Calculated properties

According to HSE06, wurtzite CdS (P63mc) (-1% uniaxial strain along [11-20]) has a calculated band gap of 2.0 eV. Experimentally, unstrained CdS (P63mc) has a band gap of 2.4 eV (295 K).
At the PBEsol level, open-framework silicon (Si24) (-1.6% uniaxial strain along [010]) shows a calculated band gap of 0.3 eV. Experiment gives unstrained Si (open-framework Si24, Cmcm) a band gap of 1.3 eV (quasidirect).